Simulation summary

Within LAK on r²SCAN geometries, a Ga atom (bonded to 5 O; 2.84 Å from the defect) at interstitial H (charge -1; as H on metal; nearest metals Ga at 1.6 Å, Ga at 2.3 Å, Ga at 2.4 Å, Ga at 2.8 Å and Ga at 3.0 Å) in amorphous In-Ga oxide (In:Ga = 1:5) (remark: such values missed their lab check; a learned potential made the glass; usually not the lowest form at this charge) is found to have a ⁷¹Ga C_Q of 14.8 MHz.
Within LAK on r²SCAN geometries, a Ga atom (bonded to 4 O; 2.93 Å from the defect) at an O vacancy holding one H (charge -1; as H on metal; the missing O was bonded to 3 Ga; nearest metals Ga at 1.9 Å, Ga at 2.0 Å, Ga at 2.5 Å, Ga at 2.9 Å and Zn at 3.0 Å) in a-GaZnO (Ga:Zn = 5:1) (remark: such values missed their lab check; a learned potential made the glass; metals trap two of the electrons; includes a lasting rearrangement of the glass) is found to have a ⁷¹Ga C_Q of 11.6 MHz.
Within HSE06 on r²SCAN geometries, a Ga atom (bonded to 5 O at 1.83 to 2.01 Å) in amorphous In-Ga-Zn oxide (In:Ga:Zn = 1:2:1) (defect-free, quenched sample 8) (remark: such values missed their lab check; a learned potential made the glass) is found to have a ⁷¹Ga C_Q of -8.9 MHz.
A Ga atom (bonded to 4 O; 2.88 Å from the defect) at interstitial H (charge -1; as H on metal; nearest metals Ga at 1.6 Å, In at 1.9 Å, Ga at 2.9 Å, Ga at 3.3 Å and In at 3.6 Å) in amorphous In-Ga oxide (In:Ga = 1:2) was studied in r2SCAN (remark: such values missed their lab check; a learned potential made the glass; usually not the lowest form at this charge), where its ⁷¹Ga C_Q equals -17.1 MHz and its asymmetry ηQ of the quadrupole coupling tensor equals 0.31.
Within HSE06 on r²SCAN geometries, a Ga atom (bonded to 4 O at 1.80 to 1.88 Å) in amorphous oxide with a metal composition of In:Ga:Zn = 3:2:1 (defect-free, quenched sample 6) (remark: such values missed their lab check; a learned potential made the glass) is found to have a ⁷¹Ga C_Q of -19.2 MHz.
Within HSE06 on r²SCAN geometries, a Ga atom (bonded to 4 O at 1.83 to 1.86 Å) (the 3rd highest in coupling of 3 such) in amorphous In-Ga-Zn oxide (In:Ga:Zn = 2:3:1) (defect-free, quenched sample 7) (remark: such values missed their lab check; a learned potential made the glass) is found to have a ⁷¹Ga C_Q of -7.8 MHz.
A Ga atom (bonded to 4 O at 1.83 to 1.88 Å) (the 3rd highest in coupling of 3 such) in a-GaZnO (Ga:Zn = 1:1) (defect-free, quenched sample 6) was studied in r2SCAN (remark: such values missed their lab check; a learned potential made the glass), where its ⁷¹Ga C_Q equals -17.3 MHz and its asymmetry ηQ of the quadrupole coupling tensor equals 0.89.
Within HSE06 on r²SCAN geometries, a Ga atom (bonded to 4 O; to 5 O without the defect; 3.23 Å from the defect) at interstitial H (charge -1; as H on metal; nearest metals Ga at 1.7 Å, Zn at 1.9 Å, Ga at 2.5 Å, Ga at 2.6 Å and Ga at 3.2 Å) in amorphous oxide with a metal composition of In:Ga:Zn = 1:4:1 (remark: such values missed their lab check; a learned potential made the glass; usually not the lowest form at this charge) is found to have a ⁷¹Ga C_Q of 16.0 MHz.
A Ga atom (bonded to 4 O; 2.66 Å from the defect) at interstitial H (charge +1; as a hydroxyl; nearest metals Ga at 2.3 Å, Ga at 2.5 Å, Ga at 2.5 Å, Ga at 2.7 Å and Zn at 2.8 Å) in a-GaZnO (Ga:Zn = 2:1) was studied in LAK on r²SCAN geometries (remark: such values missed their lab check; a learned potential made the glass; includes a lasting rearrangement of the glass), where its ⁷¹Ga C_Q equals 15.5 MHz.
Within HSE06 on r²SCAN geometries, a Ga atom (bonded to 4 O; 2.89 Å from the defect) at interstitial H (charge -1; as H on metal; nearest metals Ga at 1.6 Å, Ga at 2.0 Å, Ga at 2.7 Å, Ga at 2.9 Å and Ga at 2.9 Å) in amorphous Ga2O3 (remark: such values missed their lab check; a learned potential made the glass; usually not the lowest form at this charge) is found to have a ⁷¹Ga C_Q of -17.7 MHz.
A Ga atom (bonded to 4 O; 3.89 Å from the defect) at an O vacancy holding one H (charge -1; as H on metal; the missing O was bonded to 3 In and 1 Zn; nearest metals In at 2.1 Å, In at 2.1 Å, In at 2.4 Å, Zn at 2.4 Å and Zn at 3.0 Å) in amorphous InGaZnO4 was studied in HSE06 on r²SCAN geometries (remark: such values missed their lab check; a learned potential made the glass; it may ionize in a larger cell; metals trap two of the electrons, and in HSE06 such forms are almost never as stable as charge +1), where its ⁷¹Ga C_Q equals 11.0 MHz.